crystal & space group & method & calculated smallest direct gap [eV] \\
\hline
Al3Ga2AsSb4 & Cm, #8 & rSCAN & 0.741 \\